Calculated properties

Crystal & Symmetry & Functional & Result \\
\hline
La$_{6}$PSe$_{2}$S$_{3}$ & C2/m, No. 12 & r2SCAN+rVV10 & heat of formation -2.32 eV/atom \\
AuSnBi$_{2}$ & P4/nmm, No. 129 & r2SCAN+rVV10 & resistivity × MFP, worst axis 36.9 ×10⁻¹⁶ Ω m² \\